{"formula": "HfS2 (hafnium disulfide)", "case": "two-dimensional (2D) nanosheet", "xc": "HSE06", "VBM depth below vacuum [eV]": 6.99}
{"formula": "InAlBAs3", "sg": "P3m1", "case": "(11-20) surface, 3.9 Å film", "xc": "WC", "VBM depth below vacuum [eV]": 5.34}